Calculated properties

At the HSE06 level, rhombohedral ordered SnSe1.75S0.25 (R3m, rhombohedral) shows an energy of formation of -0.38 eV/atom.
According to PBEsol, cubic Cd4SiGeO8 (F-43m, cubic) has a mean electron mass of 0.21 m_e.
At the r²SCAN level, tetragonal SrZn2AlGe (I4mm, tetragonal) shows a volume of 20.4 Å³/atom.
At the PBEsol level, tetragonal Al3NAs2 (I-4m2, tetragonal) (+1.5% strain applied along the [110] axis) shows a volume of 17.8 Å³/atom.
At the LDA level, tetragonal CaZn3Al (I4mm, tetragonal) (2 GPa) shows a density of states within about 0.2 eV of the Fermi level of 0.410 states/eV per atom.
At the HSE06 level, Ru7Rh (Fmm2) shows a theoretical band gap of 0.00 eV.
According to rev-vdW-DF2, rhombohedral GeSc2STe3 (R3m, rhombohedral) (under biaxial strain of -1% in the (0001) plane) has a density of states within about 0.2 eV of the Fermi level of 0.267 states/eV per atom.
At the r²SCAN level, monoclinic Na2Ga2SSe3 (C2, monoclinic) (remark: without LO-TO splitting) shows a top optical phonon of 353 cm-1.